Crystal; Symmetry; System; Functional; Remark; Surface formation energy [J/m^2]
BeGeN2(2 1 0); Pna2_1, no. 33; -; r²SCAN+rVV10; may be polar; 2.6
Ga2Se5(1 1 0); I4/m, no. 87; -; DFT (r2SCAN); -; 0.2
Be2GeS4(1 1 2); I-4, no. 82; -; DFT (r2SCAN); -; 0.6
Sr2ZnTaO6(10-14); R-3, no. 148; -; r²SCAN+D3; -; 1.0
GeSi2O6(0 0 1); P2_12_12_1, no. 19; -; DFT (r2SCAN); -; 1.6
Li5Te4I; I4/mmm; (118) surface; r²SCAN+rVV10; perhaps lowered by a distortion; 0.1
Y2Mo3O12; C2/c; (010) surface; DFT (r2SCAN); -; 0.5
Ni3ZnAlGe5(2 1 1); Immm, no. 71; no spin; DFT (r2SCAN); -; 0.9
Pb2FeOsO6(2 1 1); I4mm, no. 107; -; DFT (r2SCAN); may be polar; 0.8
SrYAlTiO6(0 1 0); Pc, no. 7; -; DFT (r2SCAN); -; 1.4
AuGa; Pnma; (011) surface; r²SCAN+rVV10; -; 1.0
Mn5Sc2S8(0 0 1); I4/mmm, no. 139; -; DFT (r2SCAN); -; 0.4